First-principles data

Mn2PS6 [P-31m]; r2SCAN+rVV10; effective hole mass parallel to the ab plane: 0.80 m_0; m_h* along c: 17 m_0
K2CeI4Cl2 [C2/m]; r2SCAN+rVV10; hole effective mass along b: 0.61 m_0; hole effective mass at 2 degrees from the crystallographic c direction: 0.95 m_0; hole effective mass at 2° from the normal to the bc plane: 6.9 m_0
Eu(HF)(BF4)2F [P2_1/m]; r²SCAN; hole effective mass along b: 9.1 m_0
RbGa3P6O20 [C222_1]; r²SCAN; m_h* (∥ a): 5.1 m_0; m_h* along c: 11 m_0